{"formula": "Rb3AgPu2O9", "sg": "P-3m1", "xc": "r2SCAN", "formation enthalpy [eV atom⁻¹]": -2.10}
{"formula": "BaCeCuTeS2", "sg": "Cmcm", "xc": "r2SCAN+rVV10", "formation enthalpy [eV atom⁻¹]": -1.76}
{"formula": "monoclinic Hf1 K1 Te3 Tl1", "sg": "P2₁/m", "xc": "r2SCAN+rVV10", "formation enthalpy [eV atom⁻¹]": -0.93}
{"formula": "monoclinic As2 Mn1 Se4", "sg": "C2/m", "xc": "r2SCAN+rVV10", "formation enthalpy [eV atom⁻¹]": -0.34}
{"formula": "orthorhombic Ba1 In2 Se4", "sg": "Cccm", "xc": "r2SCAN+rVV10", "formation enthalpy [eV atom⁻¹]": -1.25}
{"formula": "monoclinic Br2 I4 K2 V1", "sg": "C2/m", "xc": "r2SCAN+U+rVV10", "formation enthalpy [eV atom⁻¹]": -1.08}
{"formula": "BaGaWO5", "sg": "C2/c", "xc": "r2SCAN+U", "formation enthalpy [eV atom⁻¹]": -2.49}
{"formula": "monoclinic Cl6 Cu1 K1 Mo1", "sg": "C2/c", "xc": "r2SCAN+U+rVV10", "formation enthalpy [eV atom⁻¹]": -1.31}
{"formula": "tetragonal Cu1 Ti2 V1", "sg": "P4/mmm", "xc": "r2SCAN", "formation enthalpy [eV atom⁻¹]": -0.05}
{"formula": "Ca2Pd5Pt5", "sg": "Pmmm", "xc": "r2SCAN", "formation enthalpy [eV atom⁻¹]": -0.52}
{"formula": "hexagonal N1 Sb1 Ti2", "sg": "P6₃/mmc", "xc": "r2SCAN", "formation enthalpy [eV atom⁻¹]": -1.15}
{"formula": "MgMnSc4S8", "sg": "R3m", "xc": "r2SCAN", "formation enthalpy [eV atom⁻¹]": -1.91}
{"formula": "orthorhombic In1 Sb2 Te4", "sg": "Cmcm", "xc": "r2SCAN+rVV10", "formation enthalpy [eV atom⁻¹]": -0.12}
{"formula": "In4Se3S", "sg": "Pmn21", "xc": "r2SCAN+rVV10", "formation enthalpy [eV atom⁻¹]": -0.53}
{"formula": "triclinic Fe9 Ga7 O24", "sg": "P1", "xc": "r2SCAN+U", "formation enthalpy [eV atom⁻¹]": -1.89}
{"formula": "tetragonal Cs2 Cu2 F7 Rb1", "sg": "I4/mmm", "xc": "r2SCAN+U", "formation enthalpy [eV atom⁻¹]": -2.47}
{"formula": "orthorhombic Al1 Ge1", "sg": "Cmc2₁", "xc": "r2SCAN", "formation enthalpy [eV atom⁻¹]": 0.07}
{"formula": "monoclinic Bi3 Sb2 Sc6 Te1", "sg": "C2/m", "xc": "r2SCAN+rVV10", "formation enthalpy [eV atom⁻¹]": -1.04}
{"formula": "tetragonal Ca1 Ga4 Ti2", "sg": "I4/mmm", "xc": "r2SCAN", "formation enthalpy [eV atom⁻¹]": -0.50}
{"formula": "monoclinic Ga3 Sr6 Zn1", "sg": "P2₁/m", "xc": "r2SCAN", "formation enthalpy [eV atom⁻¹]": -0.29}
{"formula": "monoclinic Cr1 S6 Tl2 U2", "sg": "C2/m", "xc": "r2SCAN+rVV10", "formation enthalpy [eV atom⁻¹]": -1.22}
{"formula": "rhombohedral Ag1 Cl6 Mn2 Na1", "sg": "R3", "xc": "r2SCAN+U", "formation enthalpy [eV atom⁻¹]": -1.51}
{"formula": "tetragonal Ga1 In6 Mg1", "sg": "P4/mmm", "xc": "r2SCAN", "formation enthalpy [eV atom⁻¹]": 0.00}
{"formula": "monoclinic Ga1 H3 Na1", "sg": "P2₁/c", "xc": "r2SCAN", "formation enthalpy [eV atom⁻¹]": -0.18}
{"formula": "tetragonal Ca1 F10 Sr4", "sg": "I4/m", "xc": "r2SCAN", "formation enthalpy [eV atom⁻¹]": -4.23}
{"formula": "tetragonal La1 Sb1 Sc1", "sg": "P4/nmm", "xc": "r2SCAN+rVV10", "formation enthalpy [eV atom⁻¹]": -1.03}
{"formula": "monoclinic Cu1 K1 S3 Ti1", "sg": "P2₁/m", "xc": "r2SCAN", "formation enthalpy [eV atom⁻¹]": -1.31}
{"formula": "monoclinic F6 K2 W1", "sg": "C2/m", "xc": "r2SCAN+U", "formation enthalpy [eV atom⁻¹]": -2.97}
{"formula": "orthorhombic Al1 Hf1 Mo1", "sg": "Pnma", "xc": "r2SCAN", "formation enthalpy [eV atom⁻¹]": -0.31}
{"formula": "rhombohedral Al1 Ba2 Mg16", "sg": "R3m", "xc": "r2SCAN", "formation enthalpy [eV atom⁻¹]": -0.07}
{"formula": "orthorhombic Ca1 Cu2 Ga1 Si1", "sg": "Imm2", "xc": "r2SCAN", "formation enthalpy [eV atom⁻¹]": -0.34}
{"formula": "trigonal Ba7 Ca2", "sg": "P3̄1m", "xc": "r2SCAN", "formation enthalpy [eV atom⁻¹]": 0.01}